DFT results

At the TASK level, O interstitial near the amorphous HfO2/amorphous In2O3 interface (1.7 Å into the amorphous HfO2 from interface 2, bonded to 2 In + 1 O at charge +2, bonded to 2 Hf + 1 In at charge -2) (remark: one site in one model; a metastable level in HSE06; includes a wider rearrangement of the stack; the defect moves or rebonds away from this site; not converged with the cell's size; the same calculation in HSE06 missed its lab check) shows a defect level (-1/-2) above E_V of a-In2O3 of 0.37 eV.